First-principles data

When rhombohedral ZrSnGeSi<sub>3</sub>N<sub>8</sub> in R3m, No. 160 (+1.2% uniaxial strain along [0001]) is calculated with PBEsol, the theoretical minimum direct band gap is 0.897 eV.